Simulation summary

Formula	Symmetry	System	Theory	Remark	Result
orthorhombic Cu$_{2}$GeS$_{2}$Se	Imm2, no. 44	-	r2SCAN+rVV10	-	average volume per atom 19.1 Å3/atom
monoclinic ordered ZnSnP$_{0.5}$Sb$_{1.5}$	C2, no. 5	substitutional Cu impurity at the Zn site, 1 in 8	DFT (LDA)	-	calculated energy gap between occupied and unoccupied states 0.000 eV
hexagonal CoIrRu$_{2}$	P$\bar{6}$m2, no. 187	-	SevenNet-l3i5 (machine-learned potential)	-	average volume per atom 13.6 Å3/atom
L12 Rh$_{3}$Ti	-	substitutional Cu impurity at the Ti site, 1 in 8	WC	-	electronic DOS in a window of about ±0.4 eV centered on the Fermi energy 0.963 states/eV per atom
(010)-oriented orthorhombic WTi$_{2}$ZrN$_{2}$ surface	Amm2, no. 38	3.5 Å film	DFT-r2SCAN	-	average nearest-neighbor distance 2.076 Å; extent of the slab's atomic coordinates along the surface normal 2.622 Å; min. internuclear distance 2.028 Å
PbCd2ZnSe4	Cm	(010) surface, 10.6 Å film	HSEsol	-	EA 3.78 eV
cubic MoCs$_{2}$Br$_{6}$	Fm$\bar{3}$m, no. 225	-	DFT-r2SCAN	-	electronic DOS in a window of about ±0.4 eV centered on the Fermi energy 0.430 states/eV per atom; near-E$_{F}$ spin polarization 99.87 %; highest spin moment of any atom 1.706 μ_B
beta-Nb2C	P-31m	N substituting for C (site 2 of 2), 1 in 9	DFT-r2SCAN	-	a 5.421 Å; lattice parameter c 4.942 Å; mean dopant-site bond length (CN = 6) 2.174 Å; relative variation of the volume per atom -0.463 %
tetragonal PtTi$_{2}$	I4/mmm, no. 139	substitutional Co impurity at the Pt site, 1 in 9	HSEsol	-	electronic DOS in a window of about ±0.4 eV centered on the Fermi energy 0.453 states/eV per atom
tetragonal CoIrZr$_{2}$	P4/mmm, no. 123	substitutional Nb impurity at the Zr site, 1 in 16	DFT-HSE06	not the ground state	substitution energy E$_{sub}$ 0.99 eV
trigonal InZnCa	P31m, no. 157	substitutional Ag impurity at the Zn site, 1 in 9	BEEF-vdW	-	electronic DOS in a window of about ±0.4 eV centered on the Fermi energy 0.604 states/eV per atom
orthorhombic ordered Mg$_{0.5}$Zn$_{1.5}$SnO$_{4}$	Imm2, no. 44	neutral Zn vacancy defect (6-fold site), 28-atom cell, from the pure elements	SOGGA11	doubtful: it includes the strain energy of another functional's geometry	formation energy 4.62 eV
tetragonal NiRh$_{2}$Ta	P4/mmm, no. 123	neutral Rh-on-Ta antisite defect, 32-atom cell, from the pure elements	DFT-r2SCAN	-	formation energy 2.68 eV
Sn$_{2}$ZnPdSr	-	film with its surfaces parallel to the (100) planes, about 9 Å thick (on the ordered crystal's own axes), with Au for the outermost Pd	DFT-HSE06	-	E$_{vac}$ − E$_{F}$ 4.04 eV
rhombohedral Ni$_{9}$Ca$_{2}$Sr	R$\bar{3}$m, no. 166	-	SOGGA11	doubtful: it includes the strain energy of another functional's geometry	E$_{form}$ -0.03 eV per atom
tetragonal Mn$_{5}$Si	P4/mmm, no. 123	-	DFT-r2SCAN	doubtful: it relaxed to a cell whose proportions differ from the given one's by over 8%	magnetization M 2.89 Bohr magnetons per atom